DFT results

non-crystalline InGaZnO4, In atom (with a share of the trapped electrons; neighbours O at 2.11, 2.11, 2.13 and 2.28 Å; nearest metal In at 3.11 Å; 2.1 Å from the defect) at an O vacancy (charge 0; the missing O was bonded to 2 In, 1 Ga and 1 Zn; nearest metals In at 1.9 Å, Zn at 2.0 Å, Ga at 2.0 Å, In at 2.1 Å and Zn at 3.3 Å) | r²SCAN ΔSCF (remark: not checked against measurements; a learned potential made the glass) | core-level In 3d binding-energy shift (relative to its element's mean in the defect-free film) -0.19 eV